Calculated properties

With GGA-PBE, we obtain for CoPdGeSi (space group P2₁) a DOS near EF (about ±0.2 eV) of 0.500 states/eV per atom.